First-principles data

According to PBE0, a neutral Br self-interstitial (Br_i) in trigonal Cs2SrMnBr6 (P-3m1) (30-atom cell) has a calculated widest gap near the Fermi level of 2.422 eV, a net spin moment of the cell of 14 μB and a largest spin moment on one atom of 4.559 μB.
At the OFR2 level, SnPb2Se4 (Cm) shows a density of states within about 0.4 eV of the Fermi level of 0.291 states/eV per atom.
According to AM05, a neutral O vacancy (site 2 of 4) in Sr3HfNb2O9 (P4/mmm) (30-atom cell, from the pure elements) (remark: doubtful: it includes the strain energy of another functional's geometry) has a defect formation energy of 6.62 eV.
At the DFT-PBEsol level, Cd substituting for Ga in LaYPd5Ga2 (P4/mmm) (1 in 8) shows a substitution energy of 1.38 eV.
At the DFT-HSE06 level, the (010) surface of Ta5W (Cmmm) (6.9 Å film) shows a work function of 4.95 eV.
According to DFT (LDA), Hf2IrAl3 (P63/mmc) has a density of states within about 0.4 eV of the Fermi level of 0.828 states/eV per atom.
At the DFT-HSE06 level, the (11-20) surface of Si4CGe3 (P3m1) (3.7 Å film) shows an ionization potential of 5.38 eV.
At the DFT-r2SCAN level, a substitutional P impurity at the N site (PN) in trigonal TiMoN2 (P-3m1) (1 in 18) shows a density of states within about 0.4 eV of the Fermi level of 0.411 states/eV per atom.
According to DFT-HSE06, the (110) surface of SrCa3Ge2 (Pmc21) (8.5 Å film) has a surface energy of 0.75 J/m².
According to HLE16, the rhombohedral InAl4P4As(11-20) surface (R3m) (4.0 Å film) has a calculated smallest direct gap of 2.909 eV.
At the DFT-PBEsol level, tetragonal CaPdGa2Ge (I4mm) shows a density of states within about 0.4 eV of the Fermi level of 0.325 states/eV per atom.
At the DFT-HSE06 level, the (110) surface of vacancy-ordered double perovskite Rb2PdBr6 (Fm-3m) (14.6 Å film) shows a surface energy of 0.09 J/m².
At the DFT-HSE06 level, a neutral Ca-on-In antisite (CaIn) in orthorhombic CaInAlS4 (Cmcm) (28-atom cell) shows a calculated widest gap near the Fermi level of 2.123 eV and a calculated gap between filled and empty levels of 0.000 eV.
At the DFT-PBEsol level, a neutral Cs vacancy in CsK2CoO2 (I4/mmm) (30-atom cell, from the pure elements) shows a defect formation energy of 0.37 eV.
According to PET-OMat-S (machine-learned potential), Co substituting for Rh (site 2 of 2) in RhSi2 (C2/m) (1 in 12) has a substitution energy of 0.23 eV.
In the lab, bulk BiNbO4 (phase not stated) shows a band gap of 3.5 eV. At the HSE12 level, the tetragonal BiNbO4(001) surface (I4_1/a) (8.4 Å film) shows a calculated band gap of 4.41 eV.
At the HISS level, the (010) surface of AgSn2As3 (Cc) (19.2 Å film) shows an ionization potential of 4.83 eV.
According to PET-OMat-S (machine-learned potential), trigonal Ni9PbGe2 (P-3m1) has a bulk modulus of 171 GPa.
According to rMS-RPBEl, trigonal YCo2P2 (P-3m1) has a density of states within about 0.4 eV of the Fermi level of 0.658 states/eV per atom.
At the DFT-PBEsol level, cubic AmAs (Fm-3m) shows a bulk modulus of 74 GPa.
According to DFT-PBEsol, the tetragonal CaPd2In7(100) surface (I4/mmm) (4.6 Å film) has a work function of 3.94 eV.
According to EAM (force field), the rhombohedral CoNi3(11-20) surface (R-3m) (3.7 Å film) has a surface energy of 2.15 J/m².
At the mBEEF level, a neutral Li interstitial in Li2MnTeO6 (C2) (30-atom cell, from the pure elements) (remark: doubtful: it includes the strain energy of another functional's geometry) shows a defect formation energy of -2.72 eV.
According to PET-OMat-S (machine-learned potential), monoclinic Tl2HfCl4I2 (C2/m) has a volume of 35.4 Å³ per atom.